Computed values

formula & symmetry & system & functional & remark & result \\
\hline
Cu2CdSiSe4 & Pmn21, No. 31 & tin at the selenium position (site 2 of 3), 1 in 16 & r²SCAN & - & lattice parameter a 7.896 Å; b 6.939 Å; lattice constant c 6.649 Å; mean distance between the dopant and its 4 nearest neighbours 2.623 Å; per-atom volume change ΔV/V0 1.582 % \\
NiAuSn6(1 0 0) surface & C2/m, No. 12 & 9.4 Å film & r²SCAN & - & electronic density of states near the Fermi level (within about 0.2 eV) 0.355 states/eV per atom \\
WFe2Al & P4/mmm & - & rVV10 & - & electronic density of states near the Fermi level (within about 0.4 eV) 0.879 states/eV per atom \\
AgTe3I & Pmna & Bi substituting for Te (3-fold site), 1 in 24 & r²SCAN & - & lattice parameter a 16.57 Å; b 4.893 Å; lattice constant c 8.939 Å; mean distance between the dopant and its 3 nearest neighbours 2.900 Å; per-atom volume change ΔV/V0 -0.290 % \\
Y6CuSe3S2 & C2/m, No. 12 & carbon at the sulfur position, 1 in 8 & SG4 & - & electronic density of states near the Fermi level (within about 0.4 eV) 0.440 states/eV per atom \\
Fe3Co2Ni(11-20) surface & P3m1, No. 156 & 7.3 Å film & PBEsol & not the ground state & vacuum work function 4.23 eV \\
BaSr2O & Fd-3m, No. 227 & lanthanum at the strontium position, 1 in 16 & PBEsol & doubtful: the moment doesn't fit the electron count, so bands are partly filled on this k-mesh & total magnetic moment per cell 0.618 μ_B; maximum spin magnetic moment on a single atom 0.040 μ_B \\
Mg2YNi & Cmcm, No. 63 & - & PBEsol & - & electronic density of states near the Fermi level (within about 0.2 eV) 0.622 states/eV per atom; Hill-averaged shear modulus GH 28.84 GPa; polycrystalline Young's modulus (Hill) 74.83 GPa; Poisson's ratio (Hill) 0.297; longitudinal acoustic velocity (polycrystalline average) 4.974 km/s; speed of sound (shear waves, polycrystal) 2.671 km/s \\